Calculated properties

Crystal  Symmetry  Case  Functional  Remark  Result
WP$_2$  Cmc2$_1$, orthorhombic  Sn substituting for P (Sn$_{P}$) (4-fold site), 1 in 24  GGA-PBEsol  -  DOS within ~0.4 eV of E$_F$ 0.223 states/eV per atom
GaCuPt$_2$  P4/mmm, tetragonal  -  HSE06 hybrid DFT  -  DOS within ~0.4 eV of E$_F$ 0.186 states/eV per atom
ordered WGe$_{0.2}$Si$_{1.8}$  I4mm, tetragonal  Ti substituting for W (Ti$_{W}$) (site 3 of 5), 20% Ti  HSE06 hybrid DFT  -  DOS within ~0.4 eV of E$_F$ 0.161 states/eV per atom
SrScPt2In  I-4m2  -  BLYP  -  DOS within ~0.4 eV of E$_F$ 0.689 states/eV per atom
Mo$_3$NbSe$_4$Te$_4$  P3m1, trigonal  -  rVV10  -  DOS within ~0.4 eV of E$_F$ 0.362 states/eV per atom
CsCl-type RuTi  -  Sc substituting for Ru (Sc$_{Ru}$), 6.25% Sc  HSE06 hybrid DFT  -  DOS within ~0.4 eV of E$_F$ 0.302 states/eV per atom
Bi$_3$In$_4$Au$_4$Sb  Cm, monoclinic  neutral Au-site vacancy (V$_{Au}$) (next to 4 Bi, 3 In and 1 Sb), 36-atom cell  HSE06 hybrid DFT  -  DOS within ~0.4 eV of E$_F$ 0.372 states/eV per atom
Cu$_5$PtSc$_6$  Cmmm, orthorhombic  neutral interstitial H atom (H$_{i}$), 36-atom cell  HSE06 hybrid DFT  -  DOS within ~0.4 eV of E$_F$ 0.495 states/eV per atom
Ti6MnP2  P31m  V substituting for Ti (12-fold site), 1 in 18  HSEsol  doubtful: the cells may differ in a second way, such as a distortion that only some of them made, so their differences needn't come from the stated change  DOS within ~0.4 eV of E$_F$ 0.609 states/eV per atom
Nb$_3$Si$_2$  P4/mbm, tetragonal  Sc substituting for Nb (Sc$_{Nb}$) (6-fold site), 1 in 18  vdW-DF2  -  DOS within ~0.4 eV of E$_F$ 0.567 states/eV per atom
Hf3NbCN2  Imm2  neutral C vacancy, 35-atom cell  r2SCAN+SOC  -  DOS within ~0.4 eV of E$_F$ 0.422 states/eV per atom
Au$_4$Ti  C2/m, monoclinic  In substituting for Au (In$_{Au}$), 1 in 24  GGA-PBEsol  doubtful: the average over energy may be far from the value at the Fermi level itself, and can even change the other way  DOS within ~0.4 eV of E$_F$ 0.759 states/eV per atom
BaLaPt8B2  P6/mmm  neutral B-on-Pt antisite (6-fold site), 36-atom cell  r2SCAN meta-GGA  -  DOS within ~0.4 eV of E$_F$ 0.347 states/eV per atom
MoTe₈TiW₂  Pmm2, no. 25  neutral Ti on the Te site (next to 1 Mo and 2 W), periodic cell with 24 atoms  HSE06 hybrid DFT  -  DOS within ~0.4 eV of E$_F$ 0.354 states/eV per atom
V6RuPd  Pm-3  -  HSE06 hybrid DFT  -  DOS within ~0.4 eV of E$_F$ 0.580 states/eV per atom
Ag$_3$ZrSc$_4$  P4/mmm, tetragonal  Au substituting for Ag (Au$_{Ag}$) (14-fold site), 1 in 12  GGA-PBEsol  -  DOS within ~0.4 eV of E$_F$ 1.076 states/eV per atom
VIr3  Pm-3m  As substituting for Ir, 16.7% As  r2SCAN+SOC  -  DOS within ~0.4 eV of E$_F$ 0.668 states/eV per atom; total spin moment m$_s$ of the cell 1.806 Bohr magnetons; maximum local spin moment 0.993 Bohr magnetons; largest orbital moment magnitude on any atom 0.030 Bohr magnetons
PtNb$_2$Si$_2$  P4/mbm, tetragonal  Au substituting for Pt (Au$_{Pt}$), 1 in 6  DFT-LDA  -  DOS within ~0.4 eV of E$_F$ 0.569 states/eV per atom
AlCuCo  P2$_1$/m, monoclinic  -  GGA-PBEsol  -  DOS within ~0.4 eV of E$_F$ 0.791 states/eV per atom; DOS spin polarization near E$_F$ -52.75 %; maximum local spin moment 1.332 Bohr magnetons
Sc2AsSe  P4/mmm  -  r2SCAN+SOC  -  DOS within ~0.4 eV of E$_F$ 0.382 states/eV per atom
Co3NiSiGe  Pmn21  neutral Ni-on-Co antisite (next to 5 Co, 3 Ge, 3 Ni and 2 Si), 24-atom cell  r2SCAN meta-GGA  -  DOS within ~0.4 eV of E$_F$ 0.536 states/eV per atom; DOS spin polarization near E$_F$ -29.25 %; total spin moment m$_s$ of the cell 10.45 Bohr magnetons; maximum local spin moment 1.208 Bohr magnetons
Pd$_4$W$_3$HfSi$_4$  Pm, monoclinic  -  HSE06 hybrid DFT  -  DOS within ~0.4 eV of E$_F$ 0.327 states/eV per atom
Al$_2$CuY  C2/m, monoclinic  neutral Cu-site vacancy (V$_{Cu}$) (site 1 of 2), 36-atom cell  r2SCAN+SOC  -  DOS within ~0.4 eV of E$_F$ 0.497 states/eV per atom
AgRhMg$_5$  P4/mmm, tetragonal  Au substituting for Ag (Au$_{Ag}$), 1 in 4  v2-sregTM  -  DOS within ~0.4 eV of E$_F$ 0.410 states/eV per atom
TaSi$_6$C$_7$  R3m, rhombohedral  Ge substituting for C (Ge$_{C}$) (site 7 of 7), 14.3% Ge  GFN1-xTB (tight binding)  -  DOS within ~0.4 eV of E$_F$ 0.252 states/eV per atom
L10 CuAu  -  -  r2SCAN meta-GGA  -  DOS within ~0.4 eV of E$_F$ 0.259 states/eV per atom
Pb$_3$La$_5$Sb  P6$_3$/mcm, hexagonal  -  GGA-PBEsol  -  DOS within ~0.4 eV of E$_F$ 0.993 states/eV per atom
TaHf$_2$Se$_6$  -  neutral Se-site vacancy (V$_{Se}$) in a sheet, 36-atom cell  vdW-DF2  doubtful: the average over energy may be far from the value at the Fermi level itself, and can even change the other way  DOS within ~0.4 eV of E$_F$ 0.468 states/eV per atom
ordered Hf$_{0.5}$Ti$_{0.5}$Si$_2$  Pmma, orthorhombic  neutral interstitial H atom (H$_{i}$), 48-atom cell  optB88-vdW  -  DOS within ~0.4 eV of E$_F$ 0.301 states/eV per atom
Sr4MoVO8  Cmmm  neutral O vacancy (next to 1 Mo), 28-atom cell  HSE06 hybrid DFT  -  DOS within ~0.4 eV of E$_F$ 0.065 states/eV per atom; DOS spin polarization near E$_F$ 98.94 %; total spin moment m$_s$ of the cell 6 Bohr magnetons; maximum local spin moment 1.385 Bohr magnetons
W$_3$Ta$_4$  R$\bar{3}$m, rhombohedral  -  optB86b-vdW  -  DOS within ~0.4 eV of E$_F$ 0.837 states/eV per atom
ZrHfCTe  P$\bar{3}$m1, trigonal  neutral Hf antisite on the Zr site (Hf$_{Zr}$), 32-atom cell  r2SCAN meta-GGA  -  DOS within ~0.4 eV of E$_F$ 0.248 states/eV per atom